formula & case & functional & remark & binding energy (positive if bound) relative to interstitial H 4.3 Å into the amorphous Si4O5N2 (Fermi level at the VBM of Si) [eV] & binding energy (positive if bound) relative to interstitial H 4.3 Å into the amorphous Si4O5N2 (Fermi level at mid-gap of Si) [eV] \\
\hline
V_O + H near the Si$_{4}$O$_{5}$N$_{2}$/Si(001) interface & 0.3 Å deep in a-Si$_{4}$O$_{5}$N$_{2}$, measured from interface 1 & r2SCAN & one site in one model; not checked against measurements & 1.04 & 0.95 \\